First-principles data

Within r2SCAN+U, szmikite (MnSO4·H2O) is found to have a hole eff. mass (3° from c) of 2.7 m₀, an effective mass of holes in the b direction of 3.0 m₀ and a hole effective mass m_h* at 3° from the (100) normal of 16 m₀.
Within r2SCAN meta-GGA, triclinic InCr5S8 in P1 is found to have an elastic tensor component C44 of 39.3 GPa, an elastic tensor component C55 of 46.2 GPa, an elastic tensor component C66 of 33.5 GPa, an elastic tensor component C14 of -8.1 GPa, an elastic tensor component C15 of -0.7 GPa and an elastic tensor component C16 of 1.2 GPa.
cubic Ca6SnO8 in Fm-3m was studied in r2SCAN+SOC, where its magnitude of the valence-band spin splitting equals 0.00 meV, its spin-splitting parameter α of the valence band equals 0.00 eV Å, its spin-orbit-induced spin splitting in the conduction band equals 0.00 meV and its conduction-band spin-splitting coefficient α equals 0.00 eV Å.
Within r2SCAN+rVV10, rhombohedral TlRuCl6 in R-3m is found to have a magnetic moment per atom of 0.00 μB per atom.